Simulation summary

compound  space group  method  theoretical band gap [eV]
Cs2GeBr3Cl2I  Cm  GGA-PBEsol  0.49